{"compound": "InGa2S4", "space_group": "P1", "system": "(001)-oriented surface", "method": "r2SCAN+rVV10", "remark": "may be polar", "surface energy [J/m²]": 0.57}
{"compound": "Mg2Cd5Be3S10", "space_group": "I-4", "system": "(100)-oriented surface", "method": "DFT (r2SCAN)", "surface energy [J/m²]": 0.82}
{"compound": "NiIrAs2Se2", "space_group": "P21", "system": "(012)-oriented surface, no spin", "method": "DFT (r2SCAN)", "surface energy [J/m²]": 1.05}
{"compound": "SrSiAs2", "space_group": "I-42d", "system": "(102)-oriented surface", "method": "r2SCAN+rVV10", "surface energy [J/m²]": 0.78}
{"compound": "Sr4ON", "space_group": "P2/m", "system": "(10-2)-oriented surface", "method": "DFT (r2SCAN)", "surface energy [J/m²]": 0.51}
{"compound": "Pt4Ga3Ge5", "space_group": "P-43m", "system": "(110)-oriented surface", "method": "DFT (r2SCAN)", "surface energy [J/m²]": 1.05}
{"compound": "Na8GaAl4HSi6BO26F", "space_group": "P1", "system": "(1-11)-oriented surface", "method": "DFT (r2SCAN)", "remark": "may be polar", "surface energy [J/m²]": 1.21}
{"compound": "Ga3BN4", "space_group": "Cm", "system": "(31-3)-oriented surface", "method": "DFT (r2SCAN)", "surface energy [J/m²]": 1.39}
{"compound": "VW", "space_group": "Fd-3m", "system": "(210)-oriented surface", "method": "DFT (r2SCAN)", "surface energy [J/m²]": 3.45}
{"compound": "Ba2LuBO2N2", "space_group": "C2/m", "system": "(111)-oriented surface", "method": "DFT (r2SCAN)", "surface energy [J/m²]": 0.87}
{"compound": "LaI2Cl", "space_group": "P21/m", "system": "(20-1) surface", "method": "r2SCAN+rVV10", "surface energy [J/m²]": 0.22}
{"compound": "Zr6CN3", "space_group": "R3", "system": "(01-12)-oriented surface", "method": "DFT (r2SCAN)", "surface energy [J/m²]": 1.96}
{"compound": "Ac2Ni2Ga", "space_group": "Immm", "system": "(310)-oriented surface, no spin", "method": "DFT (r2SCAN)", "surface energy [J/m²]": 0.82}
{"compound": "In3(PO4)2", "space_group": "I-43d", "system": "(110)-oriented surface", "method": "DFT (r2SCAN)", "surface energy [J/m²]": 0.83}
{"compound": "ordered In0.25Al0.75P", "space_group": "P63mc", "system": "(21-30)-oriented surface", "method": "DFT (r2SCAN)", "surface energy [J/m²]": 0.85}
{"compound": "TbCoGe2", "space_group": "Cmcm", "system": "(131)-oriented surface, no spin", "method": "DFT (r2SCAN)", "surface energy [J/m²]": 1.24}
{"compound": "Sr2Ag5Zn5", "space_group": "Pmmm", "system": "(120)-oriented surface", "method": "DFT (r2SCAN)", "surface energy [J/m²]": 0.84}
{"compound": "Rb2GeBr4", "space_group": "Pnma", "system": "(001)-oriented surface", "method": "DFT (r2SCAN)", "surface energy [J/m²]": 0.11}
{"compound": "CaMgAl2Si2N6", "space_group": "P1", "system": "(100)-oriented surface", "method": "DFT (r2SCAN)", "remark": "may be polar", "surface energy [J/m²]": 2.22}
{"compound": "LiC32O4N2H33", "space_group": "P1", "system": "(001) surface", "method": "r2SCAN+D4", "surface energy [J/m²]": 0.16}
{"compound": "Rb2BaAu4", "space_group": "R-3m", "system": "(0001)-oriented surface", "method": "DFT (r2SCAN)", "surface energy [J/m²]": 0.07}
{"compound": "LiCuAl2", "space_group": "F-43m", "system": "(331)-oriented surface", "method": "DFT-PBEsol", "surface energy [J/m²]": 0.87}
{"compound": "K3W2Si2N8", "space_group": "P-4", "system": "(100)-oriented surface", "method": "DFT (r2SCAN)", "surface energy [J/m²]": 1.08}
{"compound": "Nd2Ti2O7", "space_group": "Fd-3m", "system": "(331)-oriented surface", "method": "DFT (r2SCAN)", "surface energy [J/m²]": 1.08}
{"compound": "LiMnSe2", "space_group": "P-3m1", "system": "(10-11)-oriented surface", "method": "DFT (r2SCAN)", "surface energy [J/m²]": 0.36}
{"compound": "LiInSiO4 olivine", "system": "(010)-oriented surface", "method": "DFT (r2SCAN)", "surface energy [J/m²]": 1.09}
{"compound": "LaMoB4", "space_group": "Cmmm", "system": "(131)-oriented surface", "method": "r2SCAN+rVV10", "surface energy [J/m²]": 2.37}
{"compound": "Hf5Sb4", "space_group": "P63/mcm", "system": "(11-22)-oriented surface", "method": "DFT (r2SCAN)", "surface energy [J/m²]": 0.86}
{"compound": "YPd2Si", "space_group": "Pnma", "system": "(211)-oriented surface", "method": "DFT (r2SCAN)", "surface energy [J/m²]": 1.43}
{"compound": "Cu16Cd8GeSi8Te7S24", "space_group": "Cm", "system": "(110)-oriented surface", "method": "DFT (r2SCAN)", "surface energy [J/m²]": 0.44}
{"compound": "WCoP", "space_group": "Pnma", "system": "(012)-oriented surface, no spin", "method": "DFT (r2SCAN)", "surface energy [J/m²]": 2.32}
{"compound": "CaCoSi2", "space_group": "P21/m", "system": "(111)-oriented surface, no spin", "method": "DFT (r2SCAN)", "surface energy [J/m²]": 1.30}